DFT results

Formula, System, Theory, Remark, Result
Al on Zn's site with added H near the interface of amorphous Al2O3 on amorphous InGaZn4O7, 0.1 Å into the amorphous InGaZn4O7 from interface 1, HSE06, one site in one model; one charge is only metastable; the passivant doesn't stay bonded at the defect; its depth differs with its charge; this method missed its lab check, transition level above valence band of amorphous InGaZn4O7 (+2/+1) 5.21 eV
gas-phase reaction TeMe(OtBu) → TeMe + OtBu, -, ωB97M-V//PBE0-D3(BJ), not checked against measurements; spin-orbit coupling is treated only roughly, bond dissociation enthalpy at 298 K 211.5 kJ/mol; Gibbs energy of reaction at 298 K and 1 bar 162 kJ/mol; Gibbs energy of reaction at 500 K and 1 bar 127 kJ/mol; Gibbs energy of reaction at 700 K and 1 bar 92 kJ/mol
the gas-phase ligand exchange SiCl4 + SiH(CH3)3 → SiHCl3 + SiCl(CH3)3, -, ωB97X-D3(BJ), -, reaction entropy at 298 K and 1 bar 13.8 J/(mol K); zero-point contribution to the reaction enthalpy 1.3 kJ/mol
CCHCHCCCH₂CH₂CO* dissociation into CCH₂CH₂CO* and CCHCHC* on Ru(0001), -, rev-vdW-DF2, this method missed its lab check, activation barrier from the adsorbed reactant 0.56 eV